formula  space group  system  theory  remark  result
RuNb2Ti  F-43m, No. 216  pressurized to 9 GPa  PBEsol  -  average volume per atom 15 Å^3/atom
TiZrGe2O8  Immm, No. 71  -  PBEsol  -  average volume per atom 11 Å^3/atom
TlCaSbBr6  P312, No. 149  -  MVS  doubtful  CBM effective mass 1.24 m₀
ZrHfS4  P2/m, No. 10  -  r2SCAN+rVV10  -  E_f -1.9 eV atom⁻¹